At the rev-vdW-DF2//r²SCAN+rVV10 level, the reaction Al* + 3 F* + 2 PMe3(g) → Al vacancy + AlF3(PMe3)2(g) at a top Al atom (originally bonded to 5 F) on α-AlF3(01-12) at the pentacoordinated surface site (in-plane supercell area: 1.92 nm2) (remark: not checked against measurements) shows a ΔE_rxn per atom removed (overall reaction) of 2.69 eV. At the rev-vdW-DF2//r²SCAN+rVV10 level, the reaction Cu* + I* + TMEDA(g) → Cu vacancy + CuI(TMEDA)(g) (TMEDA = tetramethylethylenediamine) at a top Cu atom (originally bonded to 3 I) on (110) surface of CuI (in-plane supercell area: 1.52 nm2) (remark: not checked against measurements; includes a rearrangement of the surface; the vacancy's form may be peculiar to r2SCAN+rVV10) shows a ΔE_rxn per atom removed (overall reaction) of 1.18 eV. At the RPBE//r²SCAN+rVV10 level, the reaction Mg* + 2 Cl* + Hhfac(g) → Mg vacancy + MgCl(hfac)(g) + HCl(g) at a top Mg atom (originally bonded to 5 Cl) on MgCl2(10-14) (1.56 nm² cell) (remark: r2SCAN+rVV10 missed its lab check on which materials etch) shows a ΔE_rxn per atom removed (overall reaction) of 1.44 eV. At the ωB97M-V//r²SCAN+rVV10 level, the reaction Hf* + 4 F* + Hacac(g) → Hf vacancy + HfF3(acac)(g) + HF(g) at a top Hf atom (originally bonded to 5 F and 1 O) on amorphous HfO2 with 6.7 F per nm² (1.19 nm² cell) (remark: r2SCAN+rVV10 missed its lab check on which materials etch; one patch of a glass that a learned potential made; the surface is metastable, as it has a lower form) shows a ΔE_rxn per atom removed (overall reaction) of 4.11 eV. At the RPBE//r²SCAN+rVV10 level, the reaction Zr* + 4 F* + 2 Hacac(g) → Zr vacancy + ZrF2(acac)2(g) + 2 HF(g) at a top Zr atom (originally bonded to 6 F) on beta-ZrF4 (100) (in-plane supercell area: 1.54 nm2) (remark: r2SCAN+rVV10 missed its lab check on which materials etch) shows a ΔE_rxn per atom removed (overall reaction) of 0.96 eV. According to HSE06-D3(BJ)//r²SCAN+rVV10, the reaction Zn* + 2 F* + HI(g) → Zn vacancy + ZnFI(g) + HF(g) at a top Zn atom (originally bonded to 4 F and 1 O) on fluorinated wurtzite ZnO(10-10) with 11.9 F/nm² (in-plane supercell area: 1.34 nm2) (remark: r2SCAN+rVV10 missed its lab check on which materials etch; the surface is metastable, as it has a lower form) has a ΔE_rxn per atom removed (overall reaction) of 1.56 eV. According to rev-vdW-DF2//r²SCAN+rVV10, the etch reaction GaF3(s) + 2 NH3(g) → GaF3(NH3)2(g) of bulk solid GaF3 in R-3c (remark: only r2SCAN+rVV10 has a lab check's verdict) has a ΔE_rxn per atom removed (overall reaction) of -0.20 eV. According to ωB97M-V//r²SCAN+rVV10, the reaction Zr* + 4 F* + 4 Hacac(g) → Zr vacancy + Zr(acac)4(g) + 4 HF(g) at a top Zr atom (originally bonded to 6 F) on beta-ZrF4 (-111) (in-plane supercell area: 1.80 nm2) (remark: r2SCAN+rVV10 missed its lab check on which materials etch) has a ΔE_rxn per atom removed (overall reaction) of 2.47 eV. At the rev-vdW-DF2//r²SCAN+rVV10 level, the reaction Ni* + 2 Cl* + Hhfac(g) → Ni vacancy + NiCl(hfac)(g) + HCl(g) at a top Ni atom (originally bonded to 5 Cl) on (10-14) surface of NiCl2 (in-plane supercell area: 1.44 nm2) (remark: r2SCAN+rVV10 missed its lab check on which materials etch) shows a ΔE_rxn per atom removed (overall reaction) of 2.64 eV. At the HSE06-D3(BJ)//r²SCAN+rVV10 level, the reaction Al* + 3 F* + 3 HI(g) → Al vacancy + AlI3(g) + 3 HF(g) at a top Al atom (originally bonded to 3 O and 3 F) on fluorinated α-Al2O3(0001), with 15.3 F per nm² (1.37 nm² cell) (remark: r2SCAN+rVV10 missed its lab check on which materials etch) shows a ΔE_rxn per atom removed (overall reaction) of 5.16 eV. According to RPBE//r²SCAN+rVV10, the reaction In* + 3 F* + 2 Hacac(g) → In vacancy + InF(acac)2(g) + 2 HF(g) at a top In atom (originally bonded to 3 O and 3 F) on In2O3(111) (bixbyite, Ia-3, fluorinated surface, 3.4 F/nm²) (in-plane supercell area: 1.78 nm2) (remark: r2SCAN+rVV10 missed its lab check on which materials etch) has a ΔE_rxn per atom removed (overall reaction) of 3.19 eV. According to HSE06-D3(BJ)//r²SCAN+rVV10, the reaction Zn* + 2 F* + 2 HCOOH(g) → Zn vacancy + Zn(HCOO)2(g) + 2 HF(g) at a top Zn atom (originally bonded to 5 F) on (110) surface of ZnF2 (in-plane supercell area: 1.65 nm2) (remark: r2SCAN+rVV10 missed its lab check on which materials etch) has a ΔE_rxn per atom removed (overall reaction) of 3.08 eV. According to HSE06-D3(BJ)//r²SCAN+rVV10, the etch reaction SnF4(s) + 4 CH4(g) → Sn(CH3)4(g) + 4 HF(g) of bulk SnF4 in I4/mmm (remark: only r2SCAN+rVV10 has a lab check's verdict) has a ΔE_rxn per atom removed (overall reaction) of 4.45 eV. According to r²SCAN+rVV10, the reaction Hf* + 4 F* + CF3COOH(g) → Hf vacancy + HfF3(CF3COO)(g) + HF(g) at a top Hf atom (originally bonded to 6 F) on (100) surface of HfF4 (in-plane supercell area: 1.52 nm2) (remark: this method missed its lab check on which materials etch) has a ΔE_rxn per atom removed (overall reaction) of 3.89 eV. At the r²SCAN+rVV10 level, the reaction Cu* + 2 Cl* + Hhfac(g) → Cu vacancy + CuCl(hfac)(g) + HCl(g) at a top Cu atom (originally bonded to 4 Cl) on (001) surface of CuCl2 (in-plane supercell area: 1.67 nm2) (remark: this method missed its lab check on which materials etch; a lower magnetic state may exist) shows a ΔE_rxn per atom removed (overall reaction) of 3.17 eV. At the r²SCAN+rVV10 level, the reaction In* + 3 F* + 2 Sn(acac)2(g) → In vacancy + InF(acac)2(g) + 2 SnF(acac)(g) at a top In atom (originally bonded to 6 F) on (01-12) surface of InF3 (in-plane supercell area: 1.17 nm2) (remark: this method missed its lab check on which materials etch) shows a ΔE_rxn per atom removed (overall reaction) of 3.27 eV.